First-principles data

We ran WC on Nb replacing Hf (Nb_Hf) (site 1 of 2) in Hf4C2SbAs (No. 187) (1 in 16) and found that its density of states within about 0.4 eV of the Fermi level is 0.415 states/eV per atom.

When Ba substituting for La in La2Pt6PdB (R-3m) (1 in 8) is calculated with r²SCAN, the density of states within about 0.4 eV of the Fermi level is 0.497 states/eV per atom.

When a neutral Al-on-In antisite (site 2 of 3) in In3Al5N6P2 (P3m1) (64-atom cell) is calculated with HSE06, the density of states within about 0.4 eV of the Fermi level is 0.042 states/eV per atom.

We ran AM05 on Au2Cu (No. 139) and found that its density of states within about 0.4 eV of the Fermi level is 0.278 states/eV per atom.

When a neutral Mo vacancy defect (v_Mo) (next to 1 Mo and 11 Pd) in Mo3Pd13 (No. 38) (32-atom cell) is calculated with HSE06, the density of states within about 0.4 eV of the Fermi level is 0.622 states/eV per atom.

When MgRuPb2O6 (No. 12) is calculated with r²SCAN+rVV10, the density of states within about 0.4 eV of the Fermi level is 0.229 states/eV per atom, the spin polarisation near the Fermi level is 69.05 % and the largest spin moment on one atom is 1.328 μB.

When Ir replacing Co (Ir_Co) (6-fold site) in Hf4Co7Ge6 (No. 229) (1 in 14) is calculated with HSEsol, the density of states within about 0.4 eV of the Fermi level is 0.339 states/eV per atom.

We ran r²SCAN+SOC on a neutral Ba vacancy in BaSrRhGe (R3m) (28-atom cell) and found that its density of states within about 0.4 eV of the Fermi level is 0.881 states/eV per atom.

When Ti4NbMo3C4 (No. 160) is calculated with HISS, the density of states within about 0.4 eV of the Fermi level is 0.558 states/eV per atom.

When Mg2HfZrSb4 (No. 10) is calculated with PBEsol, the density of states within about 0.4 eV of the Fermi level is 0.399 states/eV per atom.

We ran PBEsol on Ni replacing Cu (Ni_Cu) in Hf4CuGaC2 (No. 187) (1 in 4) and found that its density of states within about 0.4 eV of the Fermi level is 0.469 states/eV per atom.

We ran HSE06 on a neutral Sb vacancy defect (v_Sb) in ScAg2Sb (No. 123) (32-atom cell) and found that its density of states within about 0.4 eV of the Fermi level is 0.313 states/eV per atom.

We ran HISS on a neutral Cu antisite on the Nb site (Cu_Nb) (next to 1 Cu and 13 Nb) in Nb3Cu (No. 129) (32-atom cell) and found that its density of states within about 0.4 eV of the Fermi level is 0.626 states/eV per atom.

We ran r²SCAN on a neutral Pt vacancy (site 2 of 4) in Pt9AuCu2 (P4/mmm) (48-atom cell) and found that its density of states within about 0.4 eV of the Fermi level is 0.865 states/eV per atom.

We ran PBEsol on Al replacing Si (Al_Si) (site 1 of 4) in Ge5Si4C (No. 44) (1 in 20) and found that its density of states within about 0.4 eV of the Fermi level is 0.109 states/eV per atom.

We ran r²SCAN on Ga replacing Zn (Ga_Zn) in MgAgZn2 (No. 139) (1 in 16) and found that its density of states within about 0.4 eV of the Fermi level is 0.261 states/eV per atom.

We ran r²SCAN+D3(BJ) on Sb substituting for Te (site 2 of 4) in Hf4ZrSe6Te4 (P3m1) (1 in 12) and found that its density of states within about 0.4 eV of the Fermi level is 0.188 states/eV per atom.

We ran r²SCAN on a neutral native La interstitial (La_i) in La2AsSe (No. 166) (28-atom cell) and found that its density of states within about 0.4 eV of the Fermi level is 0.501 states/eV per atom.

When Bi substituting for Se (site 3 of 7) in Zr2Pt2SSe7 (P3m1) (1 in 21) is calculated with optB88-vdW, the density of states within about 0.4 eV of the Fermi level is 0.261 states/eV per atom.

We ran HISS on Cu substituting for Co in Mn2CoAl2B2 (Cmmm) (1 in 5) and found that its density of states within about 0.4 eV of the Fermi level is 0.184 states/eV per atom, its spin polarisation near the Fermi level is -21.44 %, its net spin moment of the cell is 13.18 μB and its largest spin moment on one atom is 1.232 μB.

We ran r²SCAN on Fe7Co5Pd2 (No. 123) and found that its density of states within about 0.4 eV of the Fermi level is 0.529 states/eV per atom, its spin polarisation near the Fermi level is -53.68 % and its largest spin moment on one atom is 3.112 μB.

When Sr2Rh4NiSb3 (No. 21) is calculated with HSE06, the density of states within about 0.4 eV of the Fermi level is 0.470 states/eV per atom, the spin polarisation near the Fermi level is -5.07 % and the largest spin moment on one atom is 0.985 μB.

We ran r²SCAN on Sr3Ni4Cu4 (No. 121) (remark: doubtful: the average over energy may be far from the value at the Fermi level itself, and can even change the other way) and found that its density of states within about 0.4 eV of the Fermi level is 0.746 states/eV per atom.

When Pd8Al7Ga (No. 227) (far pair) is calculated with PBEsol, the density of states within about 0.4 eV of the Fermi level is 0.339 states/eV per atom and the interaction energy of the pair (negative for attraction) is 0.016 eV.